Calculated properties

Q: What does a mean-field microkinetic model on rev-vdW-DF2 (worse than guessing on published processes) give for thermal ALD of HfSi on Si-terminated HfSi(210) (axes b < c < a) from Hf(CH3O)(MeCp)2(CH3), then SiH2Cl2 (doses: 10 Pa for 2 s then 100 Pa for 10 s, with 5 s purges) (remark: this model missed its lab check; the model has no sink for the precursor's carbon, so any that stays limits growth; no growth of HfSi, with solid SiC favoured; that may be false, as this functional puts deposition too far uphill)?
A: The net Hf growth per cycle (200 °C) is 0.00 atoms/nm², the net Si growth per cycle (200 °C) is 0.00 atoms/nm², the net Hf growth per cycle (300 °C) is 0.00 atoms/nm², the net Si growth per cycle (300 °C) is 0.00 atoms/nm², the net Hf growth per cycle (400 °C) is 0.00 atoms/nm² and the net Si growth per cycle (400 °C) is 0.00 atoms/nm².